First-principles data

With r2SCAN, we obtain for TiZr2SrBa2O9 [No. 164] an E_f of -3.6 eV atom⁻¹.
With HSEsol+SOC, we obtain for calcium zirconium lead oxide (CaZrPb2O6) [No. 216] a threshold energy for strong absorption (10 per micrometer) of 4.646 eV, an optical reflectance for 589 nm light of 15.09 %, a real refractive index (589 nm) of 2.271, an extinction coefficient at 589 nm of 0.000, a real refractive index (193 nm) of 2.194 and an extinction coefficient at 193 nm of 1.100.
Calculations on tungsten sulfide (W3S2) [No. 139] (keeping the Nb3S2 lattice) with rVV10 yield a calculated energy band gap of 0.0 eV.
With SCAN, we obtain for iron cobalt nickel boride (FeCoNi6B4) [No. 38] a total magnetic moment per atom of 0.4 μB per atom.